Computed values

With RPBE + Boltzmann transport with electron-phonon scattering, we obtain for HgIn (space group R-3m) (remark: the same calculation in r2SCAN missed its lab check on Hall coefficients for a constant mean free path; this method's cell differs greatly from the main one's) a low-field ordinary Hall constant at 295 K for a field applied along the a direction (positive if hole-like) of -2.03 ×10⁻¹⁰ m³/C, a normal Hall coefficient at 295 K in a weak magnetic field parallel to c (negative for n-type conduction) of -0.854 ×10⁻¹⁰ m³/C, a directional mean of the ordinary Hall coefficient for ω<sub>cτ</sub> ≪ 1 at 295 K (R<sub>H</sub> < 0 for electrons) of -1.64 ×10⁻¹⁰ m³/C and a phonon-limited μ<sub>H</sub> at 295 K (from directional averages) of 4.2 cm²/(V s).
Calculations on Ta3Ru5B2 (space group P4/mbm) (r2SCAN structure) with HSE06 + Boltzmann transport with a constant mean free path (remark: the same calculation in r2SCAN missed its lab check; so anisotropic that a polycrystal's value can lie far from the mean) yield a low-field ordinary Hall constant at 295 K for a field applied along the a direction (positive if hole-like) of -6.09 ×10⁻¹⁰ m³/C, a normal Hall coefficient at 295 K in a weak magnetic field parallel to c (negative for n-type conduction) of 112 ×10⁻¹⁰ m³/C and a directional mean of the ordinary Hall coefficient for ω<sub>cτ</sub> ≪ 1 at 295 K (R<sub>H</sub> < 0 for electrons) of 33.1 ×10⁻¹⁰ m³/C.
With PBEsol + Boltzmann transport with a constant mean free path, we obtain for Hf<sub>3</sub>Sb (space group I-4) (after r2SCAN structural relaxation) (remark: the same calculation in r2SCAN missed its lab check; so anisotropic that a polycrystal's value can lie far from the mean) a low-field ordinary Hall constant at 295 K for a field applied along the a direction (positive if hole-like) of -6.43 ×10⁻¹⁰ m³/C, a normal Hall coefficient at 295 K in a weak magnetic field parallel to c (negative for n-type conduction) of 0.574 ×10⁻¹⁰ m³/C and a directional mean of the ordinary Hall coefficient for ω<sub>cτ</sub> ≪ 1 at 295 K (R<sub>H</sub> < 0 for electrons) of -4.09 ×10⁻¹⁰ m³/C.
With LAK + Boltzmann transport with a constant relaxation time, we obtain for ZrCuSi (space group Pnma) (relaxed using the r2SCAN functional, b the shortest axis and c the longest) (remark: the same calculation in r2SCAN missed its lab check on Hall coefficients for a constant mean free path) a low-field ordinary Hall constant at 295 K for a field applied along the a direction (positive if hole-like) of 3.96 ×10⁻¹⁰ m³/C, an ordinary R<sub>H</sub> at 295 K (H ∥ b, low-field limit, negative if electron-like) of 4.24 ×10⁻¹⁰ m³/C, a normal Hall coefficient at 295 K in a weak magnetic field parallel to c (negative for n-type conduction) of 2.76 ×10⁻¹⁰ m³/C and a directional mean of the ordinary Hall coefficient for ω<sub>cτ</sub> ≪ 1 at 295 K (R<sub>H</sub> < 0 for electrons) of 3.65 ×10⁻¹⁰ m³/C.
With r2SCAN+SOC + Boltzmann transport with a constant mean free path, we obtain for CsCl-type RuSi (space group Pm-3m) (r2SCAN structure) (remark: the same calculation in r2SCAN missed its lab check; the mean Hall coefficient's sign depends on the scattering that is assumed) an ordinary R<sub>H</sub> at 295 K (low-field limit, negative if electron-like) of -3.49 ×10⁻¹⁰ m³/C.
Calculations on Ca<sub>2</sub>SnGe<sub>2</sub> (space group P4/mbm) (after r2SCAN structural relaxation) with LAK + Boltzmann transport with a constant mean free path (remark: the same calculation in r2SCAN missed its lab check) yield a low-field ordinary Hall constant at 295 K for a field applied along the a direction (positive if hole-like) of -1.11 ×10⁻¹⁰ m³/C, a normal Hall coefficient at 295 K in a weak magnetic field parallel to c (negative for n-type conduction) of 6.50 ×10⁻¹⁰ m³/C and a directional mean of the ordinary Hall coefficient for ω<sub>cτ</sub> ≪ 1 at 295 K (R<sub>H</sub> < 0 for electrons) of 1.42 ×10⁻¹⁰ m³/C.
Calculations on CaIrIn<sub>4</sub> (space group Pmma) (crystal structure from r²SCAN, cell edges b, c, a in order of increasing length) with r2SCAN+SOC + Boltzmann transport with a constant relaxation time (remark: the same calculation in r2SCAN missed its lab check on Hall coefficients for a constant mean free path) yield a low-field ordinary Hall constant at 295 K for a field applied along the a direction (positive if hole-like) of 10.2 ×10⁻¹⁰ m³/C, an ordinary R<sub>H</sub> at 295 K (H ∥ b, low-field limit, negative if electron-like) of 14.4 ×10⁻¹⁰ m³/C, a normal Hall coefficient at 295 K in a weak magnetic field parallel to c (negative for n-type conduction) of 8.91 ×10⁻¹⁰ m³/C and a directional mean of the ordinary Hall coefficient for ω<sub>cτ</sub> ≪ 1 at 295 K (R<sub>H</sub> < 0 for electrons) of 11.2 ×10⁻¹⁰ m³/C.
Calculations on eta2-CuAl (space group C2/m) (r2SCAN structure, axes b < c < a) with LAK + Boltzmann transport with a constant mean free path (remark: the same calculation in r2SCAN missed its lab check) yield a directional mean of the ordinary Hall coefficient for ω<sub>cτ</sub> ≪ 1 at 295 K (R<sub>H</sub> < 0 for electrons) of 1.44 ×10⁻¹⁰ m³/C.